crystal  theory  remark  result
InGaSnZnO$_{x}$ glass (In:Ga:Sn:Zn = 40:26:23:11)  r2SCAN+rVV10  a learned potential made the glass  mean Born charge (Ga) 3.02 e; mean Born charge (In) 3.27 e; mean Born charge (O) -2.09 e; mean Born charge (Sn) 4.02 e; mean Born charge (Zn) 2.17 e
Si$_{0.054}$B$_{0.652}$N$_{0.293}$:H glass (8 at.% H, 2.475 g/cm3)  r2SCAN+rVV10  a learned potential made the glass  mean Born charge (B) 0.84 e; mean Born charge (H) -0.17 e; mean Born charge (N) -2.41 e; mean Born charge (Si) 2.89 e
amorphous Pb50Ta50 oxide  r2SCAN+rVV10  a learned potential made the glass  mean Born charge (O) -2.48 e; mean Born charge (Pb) 3.16 e; mean Born charge (Ta) 5.54 e
InAlSnZnO$_{x}$ glass (In:Al:Sn:Zn = 46:35:11:8)  r2SCAN+rVV10  a learned potential made the glass  mean Born charge (Al) 2.80 e; mean Born charge (In) 3.22 e; mean Born charge (O) -2.02 e; mean Born charge (Sn) 3.96 e; mean Born charge (Zn) 2.13 e